Ca<sub>2</sub>Hf<sub>7</sub>O<sub>16</sub> (R-3) (temperature: 300) was studied in HSE06, where its lattice thermal conductivity in its best direction at 300 K by the Boltzmann equation in HSE06 equals 4.50 W/(m K), its mean lattice thermal conductivity with one isotope of each element at 300 K by the Boltzmann equation in HSE06 equals 4.43 W/(m K), its share of the heat-carrying phonons' scattering that is by four-phonon collisions at 300 K by the Boltzmann equation in HSE06 equals 4.6 %, its free path beyond which half of the heat is carried at 300 K by the Boltzmann equation in HSE06 equals 37.2 nm, its lattice thermal conductivity along a at 300 K by the Boltzmann equation in HSE06 equals 4.50 W/(m K) and its lattice thermal conductivity along b at 300 K by the Boltzmann equation in HSE06 equals 4.50 W/(m K).
In<sub>4</sub>Se<sub>3</sub> (Pnnm) was studied in PBEsol, where its formation energy equals -0.40 eV per atom.